Computed values

Q: What does r²SCANh give for NaSbSe2 (P-1, No. 2)?
A: The magnetic moment per atom is 0.0 μ_B/atom.

Q: What does r²SCAN+rVV10 give for antifluorite distrontium silicide?
A: The magnetic moment per atom is 0.0 μ_B/atom.